Ti (space group P6_3/mmc), Ga_Ti at the (0001) I2 stacking fault | RPBE on r2SCAN geometries (remark: not checked against measurements) | segregation energy at the site closest to the fault plane (negative = bound) -0.236 eV
bare monoclinic-phase HfO2 (-111) substrate, C atom (bonded to 3 H and Si; one of 3 alike) of intact adsorbed SiMe3(OMe), θ = 0.76 nm⁻² | HSE06 ΔSCF on r2SCAN+rVV10 geometries (remark: not checked against measurements) | C 1s BE shift, ref. C bonded to 3 H and Si in gaseous SiMe3(OMe) 0.38 eV